α-cristobalite SiO2(101) slab with single (Q3) silanols at a coverage of 4.9 nm⁻², O atom (in C3H8O3V; bonded to H and V; donating an H bond to O) of the adsorbed product of the step O-VO(OiPr)2* + H2O → O-VO(OH)(OiPr)* + iPrOH (earlier: VO(OiPr)3 binds at O-H and loses OiPr as iPrOH), surface concentration Γ = 0.61 nm⁻² / r2SCAN ΔSCF on r2SCAN+rVV10 geometries (remark: its lab check passed, but had no case like this; the product may have lower forms) / core-level O 1s binding energy (from the vacuum level of the adsorbate-free surface, calibrated to one measured line) 537.51 eV / core-level O 1s binding-energy shift (relative to the substrate's own line) -0.46 eV / initial-state part of the O 1s shift (relative to the substrate's own line) 0.23 eV / final-state (screening) part of the O 1s shift (relative to the substrate's own line) -0.69 eV
theta-Al2O3, Ga-on-Al substitution complexed with a Si-on-Al substitution, most stable configuration of each charge state / HSE06 hybrid DFT (remark: not checked against measurements) / lowest principal value of the elastic dipole (positive if it expands the crystal) (charge -1, Fermi level at the valence band top) -1.1 eV / middle principal value of the elastic dipole (positive if it expands the crystal) (charge -1, Fermi level at the valence band top) 10.9 eV / highest principal value of the elastic dipole (positive if it expands the crystal) (charge -1, Fermi level at the valence band top) 14.0 eV
Al(C2H5)3Cl + NiCl → Al(C2H5)2Cl + Ni(C2H5)Cl reaction with all species adsorbed on Al-terminated Ni2Al3(10-11) / harmonic transition-state theory on optB88-vdW//rev-vdW-DF2 (remark: the same calculation in rev-vdW-DF2 missed its lab check on barriers) / log10 of the forward rate constant in s⁻¹ (200 °C, per site at unit coverages) 0.3 / log10 of the forward rate constant in s⁻¹ (300 °C, per site at unit coverages) 2.3 / log10 of the forward rate constant in s⁻¹ (400 °C, per site at unit coverages) 3.8 / log10 of the backward rate constant in s⁻¹ (300 °C, per site at unit coverages) -1.5
initially bare Ir(100), after adsorbing 3.4 O per nm², removal of one surface atom as Ir(g), 1.18 nm² cell / rev-vdW-DF2//r2SCAN+rVV10 (remark: not checked against measurements; an upper bound) / removal energy (at the easiest site found, with any ligands taken from the surface) 8.81 eV
MoS2(bottom)/WS2(middle)/MoS2(top) trilayer in AbA BaB AbA registry, stacking listed bottom to top, anions in uppercase, layers strained to a common in-plane lattice constant / optB86b-vdW (remark: not checked against measurements; this method probably binds layers somewhat too strongly) / interlayer binding energy (per interface) 25.24 meV/Å²
amorphous phase of In-Ga-Zn-O with 3:1:2 cation stoichiometry, Ga atom (bonded to 4 O; 3.87 Å from the defect) at interstitial H (charge -1; as H on metal; nearest metals Zn at 1.6 Å, Zn at 1.8 Å, Zn at 3.0 Å, Zn at 3.6 Å and Ga at 3.7 Å) / LAK on r2SCAN geometries (remark: such values missed their lab check; a learned potential made the glass; usually not the lowest form at this charge; includes a lasting rearrangement of the glass) / quadrupole coupling C_Q of ⁷¹Ga 19.1 MHz
amorphous Ga-Zn oxide (Ga:Zn = 5:1), O atom (bonded to 2 Ga and 2 Zn at 1.84 to 2.11 Å), defect-free, quenched sample 8 / HSE06 on r2SCAN geometries (remark: such values missed their lab check; a learned potential made the glass) / quadrupole coupling C_Q of ¹⁷O 2.58 MHz
[Ru(C3H4N2)3(H2O)3]³⁺ dissolved in water, octahedral, doublet, ligand bound by 3 ring N, protonated at ring N ×3; ligand, in any protonation state: imidazole / B3LYP-D4/C-PCM with no outer waters / shortest bond length from Ru to the ligand's ring N 2.010 Å / longest bond length from Ru to the ligand's ring N 2.044 Å / shortest bond length from Ru to water 2.107 Å / longest bond length from Ru to water 2.143 Å
reaction AlH(CH3)2* → AlH(CH3)* + CH3* on Al/Ni-terminated NiAl(110) precovered with 3.0 Me-amd per nm², 1.64 nm² cell, Me-amd: N,N'-dimethylacetamidinate / rev-vdW-DF2 (remark: this method puts whole depositions too far uphill) / reaction energy (each species adsorbed separately) -0.40 eV
Mo at the coincidence interface of Rh(111) with TiN(001), one solute atom per 1.00 nm², matched at 16:11 surface cells, rotated by 4.3°, TiN strained by 2.4% and -0.8% / DFT (PBEsol) (remark: the same calculation in r2SCAN missed its lab check; an idealized interface, with no sites tried inside the TiN) / Rice-Wang change in the work of separation per solute atom (negative if embrittling) (solute on the Rh fracture surface) -0.15 eV
wurtzite GaN (P63mc), Al on Ga's site next to Si on Ga's site, charge +1, atom: Al with 4 N at 1.88 to 1.95 Å, part of the defect / HSE06 ΔSCF on r2SCAN geometries (remark: such values missed their lab check, which had only other elements) / core-level Al 2p binding-energy shift (relative to Al on Ga's site at charge 0) 0.58 eV
CH3CNCH3 adsorbed on the (010) surface of NiSi with mixed Ni/Si termination (lattice parameters b < a < c) / rev-vdW-DF2 (remark: this method missed its lab check) / formation energy (against CH4(g), NH3(g) and H2(g)) 1.69 eV